Computed values

With transition-state theory on rev-vdW-DF2//r²SCAN+rVV10, we obtain for the reaction LaCp3 → C15H14La* + H* (by C-H scission, with the H going to the surface's N; LaCp3 = tris(cyclopentadienyl)lanthanum) on bare TiN(100) surface (cell footprint 1.16 nm², gas pressure set to 10 Pa) (remark: this method missed its lab check on sticking probabilities; with estimated vibrations) a log10 of the rate constant of the reaction from the adsorbed state in s⁻¹ (250 °C) of 7.5.